At the PBE0@PBE level, In3AlO6 in R3 (+1.5% uniaxial strain along [1-100]) shows a theoretical energy band gap of 3.98 eV.